DFT results

Formula  Space group  Method  Average distance from the Ba site to its first coordination shell [Å]
Ba$_{4}$ClF$_{7}$  Pm, no. 6  r2SCAN  2.694